First-principles data

Q: What does r²SCAN give for tetragonal TaV5Ir2 in P-4m2?
A: The V/N is 14.1 Å^3/atom.